AlSb [F$\bar{4}$3m, #216], decohesion between adjacent (100) planes, fracture surfaces ending in Al and Sb layers respectively, originally 1.54 Å apart / r2SCAN / decohesion stress at 0.15 Å opening without atomic relaxation 6.52 GPa / decohesion stress at 0.3 Å opening without atomic relaxation 11.9 GPa / decohesion stress at 0.45 Å opening without atomic relaxation 16.0 GPa / decohesion stress at 0.6 Å opening without atomic relaxation 18.8 GPa / decohesion stress at 0.8 Å opening without atomic relaxation 20.7 GPa / decohesion stress at 1.05 Å opening without atomic relaxation 18.7 GPa
Si(100)-(2×1), with one F on each dimer atom, Cl atom (bonded to Al) of intact adsorbed AlMe2Cl, coverage 0.85 per nm² / PBEsol ΔSCF on r2SCAN+rVV10 geometries (remark: its lab check passed, but had no case like this; at best metastable, as a reacted form is lower) / binding energy E$_{b}$ of the chlorine 2p3/2 level with respect to the vacuum level of the surface without adsorbates (calibrated to one measured line) 204.35 eV
gaseous RuH(PF3)4, name: hydridotetrakis(trifluorophosphine)ruthenium / G0W0@ωB97X-D3(BJ)//ωB97X-D3(BJ) (remark: not checked against measurements) / binding energy of occupied level 13, counted from the highest, with levels of like energy grouped 16.1 eV / binding energy of occupied level 14, counted from the highest, with levels of like energy grouped 16.5 eV / binding energy of occupied level 15, counted from the highest, with levels of like energy grouped 16.8 eV / binding energy of occupied level 16, counted from the highest, with levels of like energy grouped 17.7 eV / binding energy of occupied level 17, counted from the highest, with levels of like energy grouped 18.8 eV / binding energy of occupied level 18, counted from the highest, with levels of like energy grouped 19.4 eV
a-InGaO (In:Ga = 1:5), In atom (neighbours O at 2.01, 2.05, 2.12, 2.14 and 2.35 Å; nearest metal Ga at 2.99 Å; 5.05 Å from the defect) at an O vacancy with one H 3.1 Å away (charge 0; as a hydroxyl; the missing O was bonded to 1 In and 2 Ga; the metals nearest to the vacant site are Ga at 1.5 Å, Ga at 1.5 Å, Ga at 3.0 Å, In at 3.0 Å and In at 3.4 Å) / LAK on r2SCAN geometries (remark: a learned potential made the glass; this form is never the stable one in HSE06) / s-orbital spin population in the atom's PAW sphere 0.008 electrons / l = 1 projected spin population in the atom's PAW augmentation sphere -0.001 electrons / d contribution to the atomic spin moment inside the PAW sphere 0.002 electrons
MgF2(110), ligand transfer F* + Ga(NMe2)3 → NMe2* + GaF(NMe2)2, which hands NMe2 to a top Mg atom (originally bonded to 5 F), 1.58 nm² cell / ωB97M-V//r2SCAN+rVV10 (remark: r2SCAN+rVV10 missed its lab check on barriers; a higher saddle may lie on the way; a lower path may exist) / activation energy E$_{a}$, referenced to the adsorbed state 1.99 eV / ΔE$_{TS}$ (relative to the separated reactants) -0.31 eV / backward barrier from the adsorbed product state 0.18 eV / max_(i<j) (E$_{j}$ − E$_{i}$) along the reaction path, including desorption 4.02 eV
reaction IrF$_{2}$* + H* → IrF* + HF* on the Ir(100) surface / rev-vdW-DF2 (remark: this method missed its lab check) / activation energy E$_{a}$ (reference: reactants adsorbed separately) 0.51 eV
Ru(0001) surface with a (2×2) overlayer of O in hcp hollows at 0.25 ML coverage, band of the C-H stretch of CH3 bonded to N (the lower in wavenumber of 2 such; one mode per cell) at the reacting site after the step SiMe3(NMe2) → SiMe3* + NMe2*, lateral cell size 1.0 nm² / rev-vdW-DF2 (remark: not checked against measurements; the product may have lower forms) / I$_{IR}$ per cell (E ⊥ surface) 4.7 km/mol
abstraction Al(CH$_{3}$)$_{2}$Cl(g) + Br(g) → Al(CH$_{2}$)(CH$_{3}$)Cl(g) + HBr(g) / ωB97X-D3(BJ) / r(C–H) of the reacting bond in the first reactant 1.10 Å / MBO(C–H) for the reacting bond in the first reactant 0.93 / Hirshfeld charge q_Al in reactant 1 0.58 e / Hirshfeld charge of the reaction-site C atom in the first reactant -0.31 e
reaction IrCl(CO)3* → Ir(CO)3* + Cl* on Si-terminated IrSi(011) (axes b < a < c) precovered with 7.6 Cl per nm², simulation cell of 1.57 nm² in the surface plane / rev-vdW-DF2 (remark: the barrier may be far too high, as the path may not begin at the reactant's lowest pose; the layer rearranges into a higher form than its reference, and a lower one may exist) / TS Ir···Cl distance (bond cleavage) 3.59 Å / rigid-slab imaginary frequency at the first-order saddle point, given as a positive number 139 1/cm / net Bader charge on the adsorbate in the activated complex -1.07 e / ΔZPE‡ (forward) -0.02 eV
hydroxylated monoclinic ZrO2(-111), with 4.5 bridging OH per nm², Cl atom (in Cl3Ti; bonded to Ti) of the adsorbed product of the step O-H* + TiCl4 → O-TiCl3* + HCl, coverage 0.75 per nm² / r2SCAN on r2SCAN+rVV10 geometries (remark: the product may have lower forms) / ground-state QTAIM charge of Cl -0.59 e / QTAIM charge of Cl in the presence of the core hole, including the hole's charge 0.09 e / extra electrons in the adsorbate's Bader volumes with the core hole relative to the ground state (overestimate of charge transfer) 0.29
formation of OsO$_{3}$(OH)F from OsO$_{4}$ and HF via gas-phase addition / ωB97X-D3(BJ) / d(H–F) of the broken bond in the product 1.94 Å / Mayer bond index for the cleaved H-F bond in the product 0.03 / interatomic distance R(Os-F) of the newly created bond in the product 1.95 Å / Mayer bond index for the Os-F bond formed in the product 0.70 / interatomic distance R(H-O) of the newly created bond in the product 0.97 Å / Mayer bond index for the H-O bond formed in the product 0.94
Ga-doped polar orthorhombic Hf$_{0.5}$Zr$_{0.5}$O$_{2}$ (Pca2₁) with Ga on 12.5% of cation sites and charge-compensating vacancies on 3.12% of O sites, -2% biaxial strain relative to the polar phase's (111) plane, lowest-energy orientation for this phase, one Hf$_{14}$Zr$_{14}$Ga$_{4}$O$_{62}$ SQS cell / r2SCAN (remark: not checked against measurements; the best-oriented polar phase is strongly distorted) / minimum pseudocubic lattice parameter 5.016 Å / median of the three pseudocubic lattice parameters 5.059 Å / longest pseudocubic lattice parameter 5.234 Å
tungsten growth reaction WF$_{6}$(gas) + 3/4 Si$_{2}$H$_{6}$(gas) → W(solid) + 3/2 SiF$_{4}$(gas) + 9/4 H$_{2}$(gas) / optB88-vdW//rev-vdW-DF2 (remark: this method missed its lab check, putting depositions too far uphill) / ΔE$_{rxn}$ (electronic) -4.90 eV / thermodynamic driving force as ΔG of reaction at 200 °C, each gas at 1 bar -5.94 eV / thermodynamic driving force as ΔG of reaction at 300 °C, each gas at 1 bar -6.14 eV / thermodynamic driving force as ΔG of reaction at 400 °C, each gas at 1 bar -6.34 eV
gas-phase protolysis RuCp2 + CH3CH2OH → Ru(CH3CH2O)Cp + CpH / PW6B95-D3(BJ)//ωB97X-D3(BJ) (remark: the same calculation in ωB97M-V missed its lab check on transition metals' reaction enthalpies) / ΔH of reaction at 298 K 253.9 kJ mol⁻¹
Ti2N [P42/mnm], Y migration by the vacancy mechanism, on Ti's site, paired with a vacancy of Ti / RPBE on r2SCAN geometries (remark: not checked against measurements) / E$_{b}$(solute–vacancy), with E$_{b}$ > 0 for attraction 0.34 eV
gaseous SbMe, name: methylantimony / binary-encounter-Bethe (BEB) theory on G0W0 levels//ωB97X-D3(BJ) (remark: not checked against measurements) / total electron ionization cross section at 70 eV 8.50 Å² / total electron ionization cross section at 100 eV 7.77 Å² / total electron ionization cross section at 200 eV 5.66 Å² / total electron ionization cross section at 500 eV 3.11 Å² / total electron ionization cross section at 1000 eV 1.84 Å²
α-cristobalite SiO2(101) with 4.9 single silanols per nm², band of the Si-O stretch of OH bonded to Si (mixed with the motion of the slab's own bonds; the lower in wavenumber of 2 such; one mode per cell) at the reacting site before the step Al-O-H* + Hf(NMe2)4 → Al-O-Hf(NMe2)3* + HNMe2 (earlier: AlMe3 monomer binds at O-H and loses Me as CH4, then H2O replaces the grafted group's Me with OH, releasing CH4 (twice)), 1.6 nm² cell / r2SCAN+rVV10 (remark: not checked against measurements) / I$_{IR}$ per cell (E ⊥ surface) 18 km/mol
elementary step cyclo[CH$_{2}$CH$_{2}$CH$_{2}$CH$_{2}$CH$_{2}$CH]* → cyclo[CH$_{2}$CH$_{2}$CH$_{2}$CH$_{2}$CHCH]* + H* on tetragonal MoSi$_{2}$(110) with mixed Mo/Si termination / optB88-vdW//rev-vdW-DF2 (remark: the same calculation in rev-vdW-DF2 missed its lab check; the barrier may be too low, as DFT didn't follow the whole path) / E$_{TS}$ − E$_{IS}$, with the adsorbed reactant as initial state 0.84 eV
HfO2 [Pca21], Al on Hf's site, net spin 1 μB at charge 0 and 0 μB at charge -1 / DD-r2SCAN + one-dimensional multiphonon theory with HSE06 coupling (remark: the same atoms are lower as another defect; the carrier changes its orbital on the way; from an extrapolated curve; near or past the s-wave limit, so it only shows fast capture; such values missed their lab check badly, and real capture can be far faster) / hole capture cross section by direct multiphonon emission at 300 K for the defect in charge state -1 3.3e-13 cm²
missing O atom near the interface of an Al$_{2}$O$_{3}$ film on Ge(001), 6.0 Å from the lower Ge(001) interface (interface 2) into the amorphous Al$_{2}$O$_{3}$, bonded to 3 Al atoms / TASK (remark: one site in one model; shallow levels aren't counted; includes a wider rearrangement of the stack; a lower structure may be missing) / stable charge state throughout the Ge band gap 2 e
overlayer of Al$_{2}$O$_{3}$ on (001)-oriented In$_{0.5}$Ga$_{0.5}$As terminated by arsenic atoms, As atom (bonded to 1 Ga at 2.42 Å, 1 Al at 2.57 Å and 1 In at 2.69 Å; 4.2 Å from the defect's centre; 0.6 Å into the In0.5Ga0.5As from the interface) at an As dangling bond (backed by one As, one Ga and one In) with O in place of the As (charge -2; 1.6 Å into the In0.5Ga0.5As from the interface) in a stack / PBEsol ΔSCF on HSE06 geometries (remark: atoms' shifts narrowly missed their lab check; one small model of the interface; the alloy is an ordered stand-in; includes a wider rearrangement of the stack) / change in the same atom's As 3d binding energy on introducing the defect -0.97 eV / initial-state contribution to the As 3d core-level shift relative to the same atom without the defect -1.02 eV / As 3d chemical shift due to final-state effects, relative to the same atom in the defect-free system 0.05 eV
monoclinic Hf$_{0.5}$Zr$_{0.5}$O$_{2}$, space group P21/c, doped with zinc (3.12% of cation sites) and containing 1.56% compensating oxygen vacancies, +2% biaxial strain relative to the polar phase's (111) plane, lowest-energy orientation for this phase, one Zr$_{16}$Hf$_{15}$ZnO$_{63}$ SQS cell / r2SCAN+rVV10 / O effective coordination number 3.4 / average first-shell bond length of O 2.127 Å
first intermediate in the aqueous oxidation of the Si-Sb bond of SiH2(OH)-SbH2 (a cluster model of antimony-doped silicon) by H2O2 with NH3, 3 further explicit waters, etchant at 1 mol/L, its parts already together, multistep oxidation; at this point: adduct / B3LYP-D4/C-PCM / Si-Sb bond distance (bond to the leaving group) 2.841 Å
unsupported 6-cation-layer ZrO$_{2}$ (101) slab cleaved from the tetragonal P42/nmc phase, indices based on a 3.6 × 3.6 × 5.2 Å unit cell, no adsorbates, 2 Dy_Zr + 1 V_O per 45 Å² cell, dopants at the slab center / one-shot HSE06 on r2SCAN+rVV10 orbitals and geometries (remark: not checked against measurements; the doped film is only metastable) / solution energy per Dy, taking up bixbyite Dy$_{2}$O$_{3}$ and giving off monoclinic ZrO$_{2}$ -0.198 eV per Dy